DFT results

w-aluminum nitride, Sc_Al–N_i, charge -1, atom: Sc with 5 N at 2.05 to 2.11 Å, part of the defect by r2SCAN ΔSCF (remark: such values missed their lab check, which had only other elements) => core-level Sc 2p binding-energy shift (relative to Sc on Al's site at charge 0) -1.30 eV, initial-state part of the Sc 2p shift (relative to Sc on Al's site at charge 0) -1.23 eV, final-state (screening) part of the Sc 2p shift (relative to Sc on Al's site at charge 0) -0.07 eV
monoclinic HfO2 in P21/c, Sc on Hf's site next to W on Hf's site, charge +1, atom: Sc with 7 O at 2.04 to 2.30 Å, part of the defect by r2SCAN ΔSCF (remark: such values missed their lab check, which had only other elements) => core-level Sc 2p binding-energy shift (relative to Sc on Hf's site at charge -1) 0.58 eV, initial-state part of the Sc 2p shift (relative to Sc on Hf's site at charge -1) 0.61 eV, final-state (screening) part of the Sc 2p shift (relative to Sc on Hf's site at charge -1) -0.03 eV